With r2SCAN+rVV10, we obtain for CsBiCuBr6 (space group P1) a site-resolved magnetic moment (Cu) of 0.48 μB. Calculations on UNi4Al (space group F-43m) with r²SCAN yield a site-resolved magnetic moment (U) of 1.39 μB and a site-resolved magnetic moment (Ni) of -0.31 μB. Calculations on Ca3Mn2V3O12 (space group Ia-3d) with r2SCAN+U yield a site-resolved magnetic moment (Mn) of 4.12 μB and a site-resolved magnetic moment (V) of 0.43 μB. With r²SCAN, we obtain for perovskite-type YRh3B (space group Pm-3m) a site-resolved magnetic moment (Rh) of 0.19 μB. With r²SCAN, we obtain for YRhSb2 (space group P4/nmm) a site-resolved magnetic moment (Rh) of 0.35 μB. With r²SCAN, we obtain for FePd9Bi2 (space group P4/mmm) a site-resolved magnetic moment (Fe) of 3.63 μB. With r²SCAN, we obtain for Y5In2Sn (space group I4/mcm) a site-resolved magnetic moment (Sn) of -0.04 μB. Calculations on Rb2CeInBr6 (space group P2_1/c) with r2SCAN+U yield a site-resolved magnetic moment (Ce) of 1.01 μB. Calculations on C30H22Cl4CuN8O4 (space group P-1) with r2SCAN+rVV10 yield a site-resolved magnetic moment (Cu) of 0.59 μB. Calculations on Ni3Co3S8 (space group R-3m) with r²SCAN yield a site-resolved magnetic moment (Ni) of -0.66 μB. With r²SCAN, we obtain for YbPdAs (space group P-62m) a site-resolved magnetic moment (Yb) of 0.36 μB. Calculations on Fr2LiEuAt6 (space group Fm-3m) with r2SCAN+rVV10 yield a site-resolved magnetic moment (Eu) of 6.56 μB and a site-resolved magnetic moment (At) of -0.06 μB. With r²SCAN, we obtain for Fe6NiGe (space group C2/m) a site-resolved magnetic moment (Ni) of 1.11 μB and a site-resolved magnetic moment (Ge) of -0.06 μB. With r²SCAN, we obtain for BaPu(AsO4)2 (space group C2/m) a site-resolved magnetic moment (Pu) of 3.51 μB. With r²SCAN, we obtain for HfV4Mn5 (space group P4/mmm) a site-resolved magnetic moment (Hf) of -0.56 μB. With r²SCAN, we obtain for CoPd3 (space group Imm2) a site-resolved magnetic moment (Co) of 2.33 μB. In experiments on CoPd3 (phase not stated), the ordered moment is 1.92 μB (for Co, neutron diffraction). With r2SCAN+U, we obtain for Na3Li2PuO6 (space group C2/m) a site-resolved magnetic moment (Pu) of 1.26 μB. With r²SCAN, we obtain for Li2LaGdF8 (space group I-4) a site-resolved magnetic moment (Gd) of 6.87 μB. With r²SCAN, we obtain for La6FeSn2S14 (space group P3) a site-resolved magnetic moment (Fe) of 3.47 μB. Calculations on MnFeSb6 (space group C2/m) with r2SCAN+rVV10 yield a site-resolved magnetic moment (Mn) of 3.42 μB and a site-resolved magnetic moment (Fe) of -0.31 μB. Calculations on AgPu4O12 (space group C2/m) with r²SCAN yield a site-resolved magnetic moment (Ag) of -0.04 μB. With r²SCAN, we obtain for CeYS2 (space group R-3m) a site-resolved magnetic moment (Ce) of 1.04 μB. Calculations on K3NiO2 (space group P4_2/mnm) with r²SCAN yield a site-resolved magnetic moment (Ni) of 0.82 μB and a site-resolved magnetic moment (O) of 0.09 μB. Calculations on RbPdPuS3 (space group P2_1/m) with r2SCAN+rVV10 yield a site-resolved magnetic moment (Pd) of -0.15 μB and a site-resolved magnetic moment (Pu) of 4.19 μB. Calculations on Fr2AmO2F4 (space group C2/m) with r²SCAN yield a site-resolved magnetic moment (Am) of 2.60 μB and a site-resolved magnetic moment (O) of -0.17 μB. Calculations on YZrGa (space group I4/mmm) with r²SCAN yield a site-resolved magnetic moment (Y) of 0.08 μB and a site-resolved magnetic moment (Zr) of -0.14 μB. Calculations on CuTi2Te4 (space group Fd-3m) with r2SCAN+rVV10 yield a site-resolved magnetic moment (Cu) of -0.03 μB, a site-resolved magnetic moment (Ti) of 0.57 μB and a site-resolved magnetic moment (Te) of -0.05 μB. Calculations on Mg2NiTa2O8 (space group C2/c) with r2SCAN+U yield a site-resolved magnetic moment (Ni) of 1.72 μB. With r2SCAN+U, we obtain for LiGaUCl6 (space group P-31c) a site-resolved magnetic moment (U) of 1.89 μB. With r²SCAN, we obtain for CePd2Ge (space group Pnma) a site-resolved magnetic moment (Ce) of 0.97 μB. Calculations on Tl2MnCl5 (space group Cm) with r2SCAN+U+rVV10 yield a site-resolved magnetic moment (Mn) of 3.71 μB. With r2SCAN+U+rVV10, we obtain for CuAl2Cl8 (space group P2_1/c) a site-resolved magnetic moment (Cu) of 0.59 μB.